DyAgPb(101̄0) surface in No. 186, 4.1 Å film | r²SCAN | total magnetic moment per atom: 1.6 Bohr magnetons per atom
Y₆As₃TeS₂ in No. 12, neutral Te-on-As antisite defect (Te(As)) (site 1 of 2), 36-atom cell, from the pure elements | GGA-PBEsol (remark: doubtful: it relaxed to a cell whose proportions differ from the given one's by over 8%) | ΔE_f: 1.0 eV
In2Ga2Al3Sb7 in P1, As substituting for Sb (site 3 of 7), 1 in 14 | r²SCAN | cell parameter a: 4.409 Å | b: 7.628 Å | unit-cell edge length c: 13.24 Å | average nearest-neighbor distance at the 4-coordinate dopant site: 2.560 Å | volumetric strain based on volume per atom: -1.572 %
HfZr3Sb2P2 in P3m1 | GGA-PBEsol | cell parameter a: 3.784 Å | unit-cell edge length c: 13.20 Å | density: 7.687 g/cm3 | average nearest-neighbor distance ⟨d_NN⟩: 2.656 Å | minimum nearest-neighbour distance: 2.554 Å
lanthanum indate in No. 194, Sr replacing La (Sr(La)), 1 in 6 | AM05 | computed largest energy gap near the Fermi level: 2.168 eV | computed energy of the lowest unoccupied state relative to the highest occupied state: 0.000 eV
antifluorite magnesium germanide(111) surface in No. 225, 14.7 Å film | r²SCAN+D3(BJ) | electron affinity χ: 2.6 eV
A15 Ti₃Pd, Cd replacing Pd (Cd(Pd)), 1 in 8 | r²SCAN+SOC | density of states N(E) averaged over approximately E_F ± 0.4 eV: 1.224 states/eV per atom
Ga₄Al₃P₂As₅ in No. 8, neutral As vacancy (V(As)) (site 5 of 5), 42-atom cell, from the pure elements | r²SCAN | ΔE_f: 4.3 eV